α-cristobalite SiO₂(101) surface with 4.9 single silanol groups/nm², reaction O-H* + SiH2I2 → O-SiHI2* + H2 (first ligand exchange), lateral cell size 1.63 nm²; rev-vdW-DF2//r2SCAN+rVV10 (remark: not checked against measurements); pre-reaction adsorption energy (negative = energetically favorable): -0.50 eV; reaction energy with reactants and products at infinite separation: -1.20 eV; energy of the adsorbed products relative to the separated reactants, prior to desorption: -1.26 eV; energy of desorption of the volatile reaction product: 0.06 eV
clean β-Ga₂O₃(010) slab, C atom (in C2H5S; bonded to 2 H, C and S) of reacted EtSH (split into C2H5S (on Ga) and H (on O)), surface concentration Γ = 0.73 nm⁻²; PBEsol ΔSCF on r2SCAN+rVV10 geometries (remark: not checked against measurements; the surface is metastable, as it has a lower form; other products may be lower); core-level C 1s binding-energy shift (relative to C bonded to 2 H, C and S in gaseous EtSH): -0.61 eV
clean amorphous InGaZnO₄ surface, surface In atom (bonded to 3 O, and to Ru of the adsorbate; 0.7 Å below the adsorbate-free surface's top heavy atom) beside intact adsorbed RuCp2, surface concentration Γ = 0.86 nm⁻²; PBEsol ΔSCF on r2SCAN+rVV10 geometries (remark: its lab check passed, but had no case like this; one small patch, and a learned potential made the glass; a bond of the surface opens); XPS chemical shift of In 3d5/2 from the substrate component: -0.31 eV
diamond(111), with one H on each top C atom, reaction C-H* + MoO2Cl2 → C-MoO2Cl* + HCl (ligand exchange on a hydrogen-ended surface), lateral cell area of 0.88 nm²; r2SCAN+rVV10 (remark: not checked against measurements); ΔE_ads before reaction (negative if bound): -0.40 eV; energy of the separated products relative to the separated reactants: 1.65 eV; ΔE_rxn from the separated reactants to the adsorbed products, prior to desorption: 1.33 eV; desorption energy of the volatile product: 0.32 eV
gas-phase reaction LaCl3(OMe2) → LaCl3 + Me2O; r2SCAN-D4//PBE0-D3(BJ) (remark: not checked against measurements); bond dissociation enthalpy, ΔH_298: 105.9 kJ mol⁻¹
amorphous mixed oxide of indium, gallium and zinc in the atomic proportions 1:4:1, O atom (bonded to 1 In and 3 Ga; 3.99 Å from the defect) at an O vacancy (charge 0; the missing O was bonded to 3 Ga; nearest metals Ga at 1.4 Å, Ga at 1.6 Å, Ga at 2.1 Å, Ga at 2.8 Å and Ga at 3.4 Å); LAK on r2SCAN geometries (remark: such values missed their lab check; a learned potential made the glass); ¹⁷O quadrupole coupling C_Q (eQV_zz/h): 2.38 MHz
ligand substitution in aqueous medium ([Ti(OH)₄(H₂O)₂] + H⁺ + C₂F₃O₂⁻ ⇄ [TiO(C₂F₃O₂)(OH)(H₂O)₃] + H₂O), ligand, in any protonation state: trifluoroacetate; LC-ωPBE-D3(BJ)/SMD//B3LYP-D4 with no outer waters and a literature proton hydration energy (remark: not checked against measurements, and ωB97M-V/SMD's mean absolute error on binding constants is 8.1 log units); log K_eq at 25 °C: 7.0
CH₃CH₂NHCH₃ adsorbed on the Ir(111) surface; rev-vdW-DF2; closest N(ads)–Ir(surf) contact: 2.20 Å; intramolecular C–C bond length of the adsorbed species: 1.51 Å; maximum C-N bond length within the adsorbate: 1.50 Å
amorphous mixed oxide of indium, gallium and zinc in the atomic proportions 1:1:2, Zn atom (bonded to 3 O; to 4 O without the defect; 1.65 Å from the defect) at an O vacancy (charge 0; the missing O was bonded to 1 Ga and 2 Zn; nearest metals Ga at 1.5 Å, Zn at 1.6 Å, Zn at 1.7 Å, Zn at 3.2 Å and Ga at 3.3 Å); r²SCAN (remark: such values missed their lab check; a learned potential made the glass); ⁶⁷Zn NQCC (C_Q): 16.9 MHz; electric field gradient asymmetry parameter: 0.28
gas-phase dissociative ionization e⁻ + MoCp2H2 → MoCpH2⁺ (rearranged) + Cp + 2 e⁻; r2SCAN-D4//ωB97X-D3(BJ) (remark: not checked against measurements); thermochemical threshold E_th(0 K): 11.51 eV
Cu (space group Fm3̄m, no. 225), interstitial-substitutional C-S pair (S on the Cu site), supercell of 108 sites, d_pair = 3.43 Å, no host neighbors in common, CN(C–Cu) = 6; r²SCAN (remark: not checked against measurements); E_bind (> 0 attractive, < 0 repulsive): 0.095 eV
Ca-doped polar orthorhombic ZrO₂ (Pca2₁) with Ca on 3.12% of cation sites and charge-compensating vacancies on 1.56% of O sites, coherently strained (001) film, -2% biaxial, disorder represented by one Zr₃₁CaO₆₃ quasirandom cell, single ferroelectric domain, 1-axis long, 3-axis parallel to the fluorite-referenced polarization; r2SCAN+rVV10 (remark: not checked against measurements); elastic constant C11: 423 GPa; elastic constant C22: 376 GPa; elastic constant C33: 399 GPa; elastic constant C23: 144 GPa; elastic constant C13: 138 GPa; elastic constant C12: 195 GPa